## SbSeCl (P21/m, #11), sheet, 1L
HSE06+D3(BJ) results
calculated smallest direct gap: 2.056 eV
hole mass (harmonic mean over directions): 0.838 m_e